DFT results

Crystal; Symmetry; System; Method; Remark; CBM effective mass [m_e]; observed
Pb5S2SeTe2; I4mm; -; MS2; -; 1.51; -
CuBiCl₄ (copper bismuth chloride); C2/m; -; PBE+D3(BJ); -; 0.70; -
CsMnI₃ (cesium manganese iodide); P6₃/mmc; -; DFT-r2SCAN; doubtful; 1.88; -
Cs₄PtNiH₄ (cesium platinum nickel hydride); P4/mmm; -; DFT-PBEsol; -; 0.41; -
La3Y3TaNbSe14; P1; -; DFT-PBEsol; doubtful; 1.20; -
zincblende GaP; F-43m; (001) biaxial strain, ε = +2.4%; PBEsol+D3; -; 0.09; unstrained GaP (F-43m): electron mass 0.35 m_e (298 K)
Ba₃Ti₂SnO₉ (barium titanium tin oxide); Cmmm; (001) biaxial strain, ε = +2%; DFT-PBE; doubtful; 1.48; -
Na₃SbSeS₃; R3m; -2.25% (0001) biaxial strain, out-of-plane dimension fixed; mBJ; -; 1.18; -
Cs2Pt3S2Se2; Fmm2; -; DFT (LDA); doubtful; 0.95; -
HfSiO₄; Pmma; -; DFT-PBE; -; 0.75; -
Cd3ZnSe2Te2; Cm; -1% uniaxial strain along [001]; GLLB-SC; -; 0.09; -
Al₈Te₂Se₃S₃; P3m1; -; PBE+D3(BJ); -; 0.62; -